DFT results

Q: What does RPBE ΔSCF on r²SCAN+rVV10 geometries give for a surface Rh atom (bonded to 9 Rh, and to C of the adsorbate; 0.1 Å above the adsorbate-free surface's top heavy atom) beside the adsorbed product of the step ZnEt2 → ZnEt* + Et* on bare Rh(111) slab (coverage 1.01 per nm²) (remark: its lab check passed, but had no case like this; the product may have lower forms)?
A: The Fermi-referenced Rh 3d5/2 XPS binding energy calibrated to a single measured peak is 307.07 eV and the binding energy offset of the rhodium 3d5/2 photoemission peak from the substrate's own peak is -0.15 eV.